Calculated properties

- the reaction CH3OH* → CH3O* + H* on Mo(321) precovered with 7.2 Cl per nm², 1.11 nm² cell: harmonic transition-state theory on optB88-vdW//rev-vdW-DF2 (remark: the same calculation in rev-vdW-DF2 missed its lab check on clean surfaces' barriers; any barrier to entering the layer is left out) log10 γ (reaction probability per gas-phase collision with the surface, no blocking by the layer, 300 °C) 0.0